DFT results

With DD-RSH-CAM, we obtain for an yttrium-on-bismuth antisite (YBi) in BiY₃O₇ (space group #2) (1b position, fractional coordinates 0, 0, 0.5) (remark: further charges may be stable) a charge-state transition level (0/-) referenced to the VBM of 1.47 eV and a charge-state transition level (0/-) under the CBM of 2.73 eV.

With HSE06, we obtain for Ge vacancy in BeGeP2 (space group I-42d) (remark: further charges may be stable) a charge-state transition level (2+/+) referenced to the VBM of 0.08 eV, a charge-state transition level (2+/+) under the CBM of 1.54 eV, a charge-state transition level (+/0) referenced to the VBM of 0.38 eV and a charge-state transition level (+/0) under the CBM of 1.24 eV.

Calculations on Si on Al's site next to interstitial H in rhombohedral LaAlO3 (space group R-3c) with r2SCAN (remark: Si_Al–H_i(+2) is lower with its parts further apart) yield a charge-state transition level (2+/0) referenced to the VBM of 3.23 eV.

Calculations on niobium on the zirconium site (NbZr) in Zr₃HfO₈ (space group #121) (4d site at (0, 0.5, 0.25)) with r²SCAN with HSE06 band edges yield a charge-state transition level (+/0) referenced to the VBM of 4.25 eV, a charge-state transition level (+/0) under the CBM of 1.58 eV and a charge-state transition level (0/-) under the CBM of 1.17 eV.